Formula; Space group; Theory; Enthalpy of formation [eV per atom]
LiLu₃O₄ (lithium lutetium oxide); #221; r2SCAN; -3.0